Simulation summary

r2SCAN+rVV10 predicts that C₁₇H₁₆Cl₃N₃O [P1̄] has a mean Bader charge on carbon atoms of 0.17 e, a mean Bader charge on hydrogen atoms of 0.11 e, a mean Bader charge on oxygen atoms of -0.66 e, a mean Bader charge on nitrogen atoms of -1.08 e and a mean Bader charge on chlorine atoms of -0.25 e. r2SCAN+rVV10 gives Ti3VTe8 [R-3m] a mean Bader charge on titanium atoms of 1.48 e, a mean Bader charge on vanadium atoms of 1.15 e and a mean Bader charge on tellurium atoms of -0.70 e. r²SCAN predicts that Ni₂PtS₄ [Imma] has a mean Bader charge on nickel atoms of 0.69 e, a mean Bader charge on platinum atoms of 0.52 e and a mean Bader charge on sulfur atoms of -0.48 e. r²SCAN predicts that Cu₃Ag [P6₃/mmc] has a mean Bader charge on copper atoms of 0.06 e and a mean Bader charge on silver atoms of -0.18 e. r²SCAN predicts that La₃SiN₄F [Pnma] has a mean Bader charge on lanthanum atoms of 1.96 e, a mean Bader charge on silicon atoms of 3.10 e, a mean Bader charge on nitrogen atoms of -2.03 e and a mean Bader charge on fluorine atoms of -0.85 e. r2SCAN+U gives BaCoIrO₆ [P312] a mean Bader charge on barium atoms of 1.71 e, a mean Bader charge on cobalt atoms of 1.58 e, a mean Bader charge on iridium atoms of 2.32 e and a mean Bader charge on oxygen atoms of -0.94 e. r2SCAN+rVV10 predicts that Cs₂CeTm₂S₆ [C2/m] has a mean Bader charge on cesium atoms of 0.82 e, a mean Bader charge on cerium atoms of 1.98 e, a mean Bader charge on thulium atoms of 1.98 e and a mean Bader charge on sulfur atoms of -1.26 e. r²SCAN gives Zr₅GaSb₂ [I4/mcm] a mean Bader charge on zirconium atoms of 1.00 e, a mean Bader charge on gallium atoms of -1.51 e and a mean Bader charge on antimony atoms of -1.73 e.